{"formula": "C15 Pt2Ca", "xc": "the Boltzmann equation for a metal (r2SCAN, scaled by Ziman's formula, with PBEsol's spin-orbit correction)", "phonon-limited resistivity at 77 K by Ziman's formula in r2SCAN, with any correction for spin-orbit coupling [μΩ cm]": 6.17}
{"formula": "Hf4ZrC4 (hafnium zirconium carbide)", "sg": "I4/m", "xc": "the Boltzmann equation for a metal (r2SCAN, scaled by Ziman's formula, with PBEsol's spin-orbit correction)", "phonon-limited resistivity at 77 K by Ziman's formula in r2SCAN, with any correction for spin-orbit coupling [μΩ cm]": 2.20}
{"formula": "intermetallic HfVIr", "sg": "Cmcm", "case": "spin-orbit: if heavy", "xc": "the Boltzmann equation for a metal (r2SCAN, scaled by Ziman's formula, with PBEsol's spin-orbit correction)", "phonon-limited resistivity at 77 K by Ziman's formula in r2SCAN, with any correction for spin-orbit coupling [μΩ cm]": 15.33}
{"formula": "intermetallic NaAuSn", "sg": "Pnma", "xc": "the Boltzmann equation for a metal (r2SCAN, scaled by Ziman's formula, with PBEsol's spin-orbit correction)", "phonon-limited resistivity at 77 K by Ziman's formula in r2SCAN, with any correction for spin-orbit coupling [μΩ cm]": 5.71}
{"formula": "Ti2Ta2C3", "sg": "C2/m", "xc": "the Boltzmann equation for a metal (r2SCAN, scaled by Ziman's formula, with PBEsol's spin-orbit correction)", "phonon-limited resistivity at 77 K by Ziman's formula in r2SCAN, with any correction for spin-orbit coupling [μΩ cm]": 2.76}
{"formula": "Ta3S2 (tantalum sulfide)", "sg": "I4/mmm", "xc": "the Boltzmann equation for a metal (r2SCAN, scaled by Ziman's formula, with PBEsol's spin-orbit correction)", "phonon-limited resistivity at 77 K by Ziman's formula in r2SCAN, with any correction for spin-orbit coupling [μΩ cm]": 6.16}
{"formula": "rock-salt SnAs", "xc": "the Boltzmann equation for a metal (r2SCAN, scaled by Ziman's formula, with PBEsol's spin-orbit correction)", "phonon-limited resistivity at 77 K by Ziman's formula in r2SCAN, with any correction for spin-orbit coupling [μΩ cm]": 1.75}
{"formula": "Hf6ON2", "sg": "P-31m", "case": "spin-orbit: if heavy", "xc": "the Boltzmann equation for a metal (r2SCAN, scaled by Ziman's formula, with PBEsol's spin-orbit correction)", "phonon-limited resistivity at 77 K by Ziman's formula in r2SCAN, with any correction for spin-orbit coupling [μΩ cm]": 6.07}